{"formula": "Ba3Gd2Y2O9", "sg": "R3", "case": "interstitial O", "xc": "r²SCAN", "E_bind (single O interstitial) [eV]": 0.06, "relaxation volume Ω_rel of an interstitial oxygen atom [Å³]": 7.3, "change in total magnetization of the cell upon insertion of one O atom [μB]": 0.00}
{"formula": "half-Heusler GeNiTi", "case": "Oᵢ defect", "xc": "r²SCAN", "E_bind (single O interstitial) [eV]": 1.42, "relaxation volume Ω_rel of an interstitial oxygen atom [Å³]": 9.5, "change in total magnetization of the cell upon insertion of one O atom [μB]": 0.00}
{"formula": "Cs5GdO4", "sg": "P21/m", "case": "interstitial O", "xc": "r²SCAN", "E_bind (single O interstitial) [eV]": 0.85, "relaxation volume Ω_rel of an interstitial oxygen atom [Å³]": 10.5, "change in total magnetization of the cell upon insertion of one O atom [μB]": 0.00}
{"formula": "Hf8Ni9Sn8", "sg": "F-43m", "case": "interstitial O", "xc": "r²SCAN", "E_bind (single O interstitial) [eV]": 1.75, "relaxation volume Ω_rel of an interstitial oxygen atom [Å³]": 9.9, "change in total magnetization of the cell upon insertion of one O atom [μB]": 0.00}
{"formula": "delafossite YCuO2", "sg": "R-3m", "case": "interstitial O", "xc": "r²SCAN", "E_bind (single O interstitial) [eV]": 0.86, "relaxation volume Ω_rel of an interstitial oxygen atom [Å³]": 2.1, "change in total magnetization of the cell upon insertion of one O atom [μB]": 2, "abs(ΔV) for one added O atom [Å³]": 2.1}
{"formula": "Nb₆PrSn₆", "sg": "P6/mmm, hexagonal", "case": "Oᵢ defect", "xc": "r²SCAN", "remark": "4f moments left out", "E_bind (single O interstitial) [eV]": 2.01, "relaxation volume Ω_rel of an interstitial oxygen atom [Å³]": 7.0, "change in total magnetization of the cell upon insertion of one O atom [μB]": 0.00}
{"formula": "O₂₅Rb₂₆Si₆", "sg": "P1̄, triclinic", "case": "Oᵢ defect", "xc": "r²SCAN", "E_bind (single O interstitial) [eV]": 1.25, "relaxation volume Ω_rel of an interstitial oxygen atom [Å³]": -10.6, "change in total magnetization of the cell upon insertion of one O atom [μB]": 0.00}
{"formula": "Cu₂InLuO₄", "sg": "P6̄m2, hexagonal", "case": "Oᵢ defect", "xc": "r²SCAN", "E_bind (single O interstitial) [eV]": 1.14, "relaxation volume Ω_rel of an interstitial oxygen atom [Å³]": -3.5, "change in total magnetization of the cell upon insertion of one O atom [μB]": 2, "abs(ΔV) for one added O atom [Å³]": 3.5}
{"formula": "Zr2Ru3Ir", "sg": "P63/mmc", "case": "interstitial O", "xc": "r²SCAN", "E_bind (single O interstitial) [eV]": 1.83, "relaxation volume Ω_rel of an interstitial oxygen atom [Å³]": 8.2, "change in total magnetization of the cell upon insertion of one O atom [μB]": -0.80}
{"formula": "GeRhZr", "sg": "Pnma, orthorhombic", "case": "Oᵢ defect", "xc": "r²SCAN", "E_bind (single O interstitial) [eV]": 2.12, "relaxation volume Ω_rel of an interstitial oxygen atom [Å³]": 6.9, "change in total magnetization of the cell upon insertion of one O atom [μB]": 0.00}
{"formula": "GdO₈Rb₃V₂", "sg": "P3̄m1, trigonal", "case": "Oᵢ defect", "xc": "r²SCAN", "E_bind (single O interstitial) [eV]": -0.78, "relaxation volume Ω_rel of an interstitial oxygen atom [Å³]": 7.2, "change in total magnetization of the cell upon insertion of one O atom [μB]": 0.00}
{"formula": "TiCoGe", "sg": "P-62m", "case": "interstitial O", "xc": "r²SCAN", "E_bind (single O interstitial) [eV]": 1.95, "relaxation volume Ω_rel of an interstitial oxygen atom [Å³]": 7.7, "change in total magnetization of the cell upon insertion of one O atom [μB]": 0.00}